bare (110) face of molybdenum, reaction SiMe(NMe2)3 → C7H20N3Si* + H* (by C-H scission; SiMe(NMe2)3 = tris(dimethylamino)(methyl)silane), in-plane cell area 1.12 nm² by r²SCAN+rVV10 -> Bader charge of the reacting Mo atom at the transition state 0.18 e, Bader charge of the reacting C atom at the transition state -1.02 e, Bader charge of the reacting H atom at the transition state -0.10 e